When rhombohedral Rh2O3 [R-3c] is calculated with r²SCAN+U, the magnetization M is 0.00 μB per atom.

We ran r²SCAN+rVV10 on tetragonal K2MgSiS4 [I-4] and found that its magnetization M is 0.00 μB per atom.

When monoclinic GeC4F2 [P2_1] is calculated with r²SCAN+rVV10, the magnetization M is 0.00 μB per atom.

When TlCl [P63/mmc] is calculated with HSE06+D3, the magnetization M is 0.00 μB per atom.

We ran DFT (PBE) on orthorhombic NiSi3P4 [Fmm2] and found that its magnetization M is 0.00 μB per atom.

When orthorhombic KBi2Cl7 [Cmmm] is calculated with r²SCAN+rVV10, the magnetization M is 0.00 μB per atom.

When orthorhombic Ba4Bi2Cu2O9 [Pmmm] is calculated with DFT (r2SCAN) (remark: the magnetic order is undecided), the magnetization M is 0.00 μB per atom.

When tetragonal ThIr2Si2 [I4/mmm] is calculated with DFT (PBEsol), the magnetization M is 0.00 μB per atom.

When Zn3Ni3Co2Se8 [P-4] is calculated with DFT (r2SCAN), the magnetization M is 0.00 μB per atom.

When K4NaAl5Te10 [P1] is calculated with HSEsol, the magnetization M is 0.00 μB per atom.

We ran r²SCAN+rVV10 on trigonal Li2Ba3Cd2S6 [P-3m1] and found that its magnetization M is 0.00 μB per atom.

When Cs5SbS4 [Cm] is calculated with r²SCAN+rVV10, the magnetization M is 0.00 μB per atom.

We ran DFT (r2SCAN) on orthorhombic GaAlS2 [P2_12_12_1] and found that its magnetization M is 0.00 μB per atom.

We ran r²SCANh on CaLaH5 [P4/mmm] and found that its magnetization M is 0.00 μB per atom.

We ran DFT (r2SCAN) on rhombohedral NiMnSe2 [R3m] and found that its magnetization M is 0.00 μB per atom.

We ran r²SCAN+U on rhombohedral LiCrF6 [R-3] (remark: the magnetic order is undecided) and found that its magnetization M is 0.12 μB per atom.